Computed values

monoclinic Gd2BO3F3 in P21/c, no. 14 | r²SCAN shifted to the HSE06 gap | threshold energy for direct absorption of 1 per micrometer 7.66 eV | calculated optical absorption onset relative to E_g 0.28 eV | threshold energy for direct absorption of 10 per micrometer 8.38 eV | direct optical absorption coefficient α at λ = 589 nm 0.00 per μm | ideal PCE at 0.5 μm absorber thickness (direct transitions only) 0.0 %
monoclinic intermetallic La2RuCu2 in C2/m, no. 12 | r²SCAN | La 5d PDOS at E_F (states/eV/La atom) 0.91 | La 4f PDOS at E_F (states/eV/La atom) 0.077 | Ru 4d PDOS at E_F (states/eV/Ru atom) 0.55 | Cu 3d PDOS at E_F (states/eV/Cu atom) 0.11